Na2WTcO6 (space group Fm-3m) was studied in r2SCAN+U, where its net magnetic moment equals 0.00 μB per atom.